Calculated properties

* MgZnO2 (R-3m): DFT-PBE (remark: doubtful: it includes the strain energy of another functional's geometry) total-energy difference E − E_C2/m 2.91 meV/atom
* L10 PdPt (P4/mmm): SevenNet-0 (machine-learned potential) elastic stiffness constant C44 69.96 GPa, Poisson's ratio ν_H in the Hill approximation 0.384, polycrystalline longitudinal sound velocity 3.913 km s⁻¹, transverse sound velocity v_t of the polycrystalline aggregate 1.697 km s⁻¹, Debye temperature (elastic) 228.6 K
* theta-Al2O3 (C2/m), +4.5% shear strain between [010] and [100]: DFT (r2SCAN) m_e* 0.40 mₑ
* AlB2-type NbB2 (P6/mmm), +0.5% uniaxial strain along [1-100]: DFT (r2SCAN) cell volume per atom 9.3 Å^3/atom
* yttrium orthoaluminate (Imma), -0.75% axial strain in the [100] direction: DFT (r2SCAN) unit-cell edge length a 5.163 Å, lattice constant b 7.426 Å, c-axis lattice parameter 5.249 Å, mass density 5.409 g cm⁻³, mean nearest-neighbour (NN) spacing 1.953 Å, shortest Al–neighbor distance in the first coordination shell 1.875 Å; vs experimental value: unstrained YAlO3 (Pnma): density = 5.37 g/cm³ (298 K, Ce-activated)
* Y3InN4 (C2/c): DFT-PBE total energy minus that of the C2/m configuration in which 42% of pairs are unlike -0.648 meV/atom
* Al2BiP (R3m), (11-20) biaxial strain, ε = -0.75%: DFT-PBE lattice strain Δd/d_0 of the (11-20) planes 0.497 %
* Ge3Si5 (Amm2), (100) biaxial strain, ε = -2%: DFT (r2SCAN) harmonic mean of the directional hole effective masses 0.189 mₑ
* As2In4PSb (I-42m): PET-OMAD-S (machine-learned potential) elastic stiffness constant C44 34.63 GPa, Poisson's ratio ν_H in the Hill approximation 0.297, estimated Vickers hardness (empirical correlation) 3.800 GPa, polycrystalline longitudinal sound velocity 3.991 km s⁻¹, transverse sound velocity v_t of the polycrystalline aggregate 2.145 km s⁻¹, Debye temperature (elastic) 232.3 K
* NaO2Sc (I41/amd): DFT-PBEsol m_e* 0.74 mₑ
* Mo2Te8TiW (Pmm2): optB88-vdW formation energy -0.21 eV atom⁻¹
* Pd2SnGe (Pmn21), -2% uniaxial strain along [100]: DFT (r2SCAN) longest Sn–X distance (X = first-shell neighbor) 3.129 Å, mean lateral strain ε_lat 0.830 %